First-principles data

V_Al near the interfaces of SiO2 on polar-terminated Al0.25Ga0.75N, 5.8 Å from interface 1 toward the Al0.25Ga0.75N bulk, metal-polar (0001) Al0.25Ga0.75N/SiO2 boundary, bonds to 4 N
functional: HISS
remark: one site in one model; not converged with the cell's size; an unsure charge correction; the same calculation in HSE06 missed its lab check
effective correlation energy U (charge -2): 0.47 eV

Al vacancy in the interfacial region of pseudomorphic Al0.5Ga0.5N on GaN(0001), in Al0.5Ga0.5N, 1.0 Å from interface 2 (GaN (000-1), N face, against Al0.5Ga0.5N), 4 N neighbours
functional: r2SCAN meta-GGA
remark: one site in one model; the defect moves or rebonds away from this site; not converged with the cell's size; a broken-symmetry spin state; the same calculation in HSE06 missed its lab check
effective correlation energy U (charge +2): -0.68 eV